Computed values

Al(N(CH3)2)3F* → Al(N(CH3)2)2F* + N(CH3)2* on the Al/Ru-terminated RuAl(110) surface by harmonic transition-state theory on optB88-vdW//rev-vdW-DF2 (remark: the same calculation in rev-vdW-DF2 missed its lab check on barriers) => log10 of the forward rate constant in s⁻¹ (200 °C) 9.2, log10 of the forward rate constant in s⁻¹ (300 °C) 9.8, log10 of the forward rate constant in s⁻¹ (400 °C) 10.2, log10 of the backward rate constant in s⁻¹ (300 °C, per site at unit coverages) 5.9
H2O* dissociating to OH* + H* on Ru(10-15) at 2.4 Me-amd/nm², 1.69 nm² cell, Me-amd: N,N'-dimethylacetamidinate by harmonic transition-state theory on RPBE//rev-vdW-DF2 => log10 of the forward rate constant in s⁻¹ (200 °C) 8.8, log10 of the forward rate constant in s⁻¹ (300 °C) 9.5, log10 of the forward rate constant in s⁻¹ (400 °C) 10.0, log10 of the backward rate constant in s⁻¹ (300 °C, per site at unit coverages) 5.4